{"compound": "ordered ZrS1.5Se0.5", "space_group": "Pmn21", "method": "PET-MAD-S 1.6+D3(BJ) (machine-learned potential)", "formation enthalpy [eV/atom]": -1.81}
{"compound": "MnFe3Co3Pt", "space_group": "P4mm", "system": "neutral Co-on-Fe antisite defect (next to 2 Co, 6 Fe, 2 Mn and 2 Pt), calculated in a cell of 32 atoms", "method": "GGA-PBEsol", "remark": "not the ground state", "average outward displacement of the defect's nearest neighbors [angstrom]": -0.017, "maximum atomic displacement in the host lattice [angstrom]": 0.040}
{"compound": "B7N4P3", "space_group": "Cm", "system": "2D sheet, 2-layer", "method": "rVV10", "remark": "doubtful", "conduction band minimum below the vacuum level [eV]": 3.46}
{"compound": "ordered Ba2.5Sr0.5Mg2", "space_group": "P4/mmm", "method": "HSE", "density of electronic states g(E) within roughly 0.4 eV on either side of the Fermi level [states/eV per atom]": 0.871}
{"compound": "Ba2F2BrI", "space_group": "P4mm", "system": "S substituting for Br, 1 in 4", "method": "PET-OMat-S (machine-learned potential)", "energy of substitution [eV]": 2.69}
{"compound": "Ag2ZnSiO4", "space_group": "Pc", "method": "LDA+U", "computed maximum gap around the Fermi energy [eV]": 0.640, "computed E_LUMO − E_HOMO [eV]": 0.640}
{"compound": "scandium sesquitelluride", "space_group": "Fddd", "system": "(100)-oriented surface, slab thickness = 8.1 Å", "method": "HSEsol", "remark": "doubtful: it includes the strain energy of another functional's geometry", "surface energy [J/m^2]": 0.74}
{"compound": "Mg2Cd2S3Se", "space_group": "Cm", "system": "(010) surface, 10.3 Å film", "method": "PET-OMat-S (machine-learned potential)", "surface energy [J/m^2]": 0.38}
{"compound": "discandium carbide", "space_group": "P-3m1", "system": "Cd-on-Sc substitution, on 1 of 18 sublattice sites", "method": "r²SCAN", "lattice constant a [angstrom]": 3.323, "c-axis length [angstrom]": 5.614, "average bond length at the dopant site (3 nearest neighbors) [angstrom]": 2.499, "volumetric strain based on volume per atom [%]": -0.798}
{"compound": "TaIr3", "space_group": "R-3m", "method": "rev-vdW-DF2", "remark": "doubtful: it includes the strain energy of another functional's geometry", "formation enthalpy [eV/atom]": -0.68}
{"compound": "Mg2CuPt11Ga2", "space_group": "Cm", "system": "near configuration", "method": "HSE", "remark": "doubtful: it includes the strain energy of another functional's geometry", "energy change ΔE on forming the pair from isolated defects [eV]": -0.223}
{"compound": "Mg3YRhNi7", "space_group": "R3m", "system": "Au-on-Rh substitution, on 1 of 4 sublattice sites", "method": "HSE", "density of electronic states g(E) within roughly 0.4 eV on either side of the Fermi level [states/eV per atom]": 0.597}
{"compound": "CaMgSb2", "space_group": "Pmmn", "method": "r²SCAN", "formation enthalpy [eV/atom]": -0.78}
{"compound": "BaRuV2O8", "space_group": "P-3m1", "system": "Ta-on-vanadium substitution, on 1 of 6 sublattice sites", "method": "GGA-PBEsol", "density of electronic states g(E) within roughly 0.4 eV on either side of the Fermi level [states/eV per atom]": 0.297, "spin polarisation near the Fermi level [%]": -68.71, "total magnetic moment per cell [μ_B]": 5.998, "largest atomic spin magnetic moment [μ_B]": 1.090}
{"compound": "SrCuBi", "space_group": "P63/mmc", "system": "Pd-on-Cu substitution, on 1 of 8 sublattice sites", "method": "vdW-DF", "computed E_LUMO − E_HOMO [eV]": 0.000}
{"compound": "CsTl3K4S4", "space_group": "Pm", "method": "HSE", "computed energy gap [eV]": 2.25}
{"compound": "Mg4Pd6BiSb", "space_group": "C2/m", "method": "DFT-LDA", "remark": "doubtful: it includes the strain energy of another functional's geometry", "formation enthalpy [eV/atom]": -0.59}
{"compound": "LuAgSn", "space_group": "P31m", "system": "Ga-on-Sn substitution (next to 3 Ag and 6 Lu), on 1 of 9 sublattice sites", "method": "HSE", "density of electronic states g(E) within roughly 0.4 eV on either side of the Fermi level [states/eV per atom]": 0.185}
{"compound": "ZrSnS4", "system": "neutral S-on-Sn antisite in a sheet, 36-atom cell", "method": "r2SCAN+D3(BJ)-ATM", "remark": "doubtful", "VBM depth below vacuum [eV]": 6.94}
{"compound": "Rb2Pt3S4", "space_group": "Fmmm", "system": "neutral S self-interstitial, calculated in a cell of 36 atoms", "method": "RS-DDH", "computed maximum gap around the Fermi energy [eV]": 2.564, "computed E_LUMO − E_HOMO [eV]": 2.564}
{"compound": "Sr2AlNbO6", "space_group": "Fm-3m", "system": "Se substituting for Nb, 1 in 4", "method": "PET-OMat-S (machine-learned potential)", "energy of substitution [eV]": 8.36}
{"compound": "Ag3Al4", "space_group": "R-3m", "system": "(11-20)-oriented surface, slab thickness = 7.4 Å", "method": "TASK", "remark": "doubtful", "density of electronic states g(E) within roughly 0.2 eV on either side of the Fermi level [states/eV per atom]": 0.350}
{"compound": "rocksalt neptunium mononitride", "system": "(001)-oriented surface, slab thickness = 19.2 Å", "method": "GGA-PBEsol", "average nearest-neighbor distance [angstrom]": 2.365, "separation of the film's two opposite outermost atomic planes [angstrom]": 16.69, "shortest interatomic contact [angstrom]": 2.298}
{"compound": "CeO", "space_group": "Fm-3m", "method": "r²SCAN", "lattice constant a [angstrom]": 4.968, "crystallographic density D_x [g/cc]": 8.455, "average nearest-neighbor distance [angstrom]": 2.484, "shortest interatomic contact [angstrom]": 2.484, "measured": "a = 5.089 Å (rock salt, phase prepared at high pressure), density = 7.9 g/cm³"}